a Ge dangling bond (backed by two Ge and one O) with added NH2 near the interface of Al2O3 on Ge(001), 0.8 Å into the Ge from interface 1, the upper (001) face of Ge against Al2O3; HISS (remark: one site in one model; the site was built around H, so may be tight; a lower structure may be missing; the passivant also bonds to other atoms; not checked against measurements); passivation reaction energy (negative if exothermic) exchanging atoms with N2 molecules and H2 molecules (Fermi level at mid-gap of Ge) -2.10 eV; passivation reaction energy (negative if exothermic) from NH3, releasing 1/2 H2 (Fermi level at mid-gap of Ge) -0.87 eV
O vacancy with added NH near the interface of SiO2 on relaxed Si0.25Ge0.75(001), d<sub>int</sub> = 0.0 Å (in a-SiO<sub>2</sub>, from interface #1); DFT-HSE06 (remark: one site in one model; not checked against measurements); passivation reaction energy (negative if exothermic) exchanging atoms with N2 molecules and H2 molecules (Fermi level at mid-gap of Si0.25Ge0.75) -1.68 eV; passivation reaction energy (negative if exothermic) from NH3, releasing H2 (Fermi level at mid-gap of Si0.25Ge0.75) -0.57 eV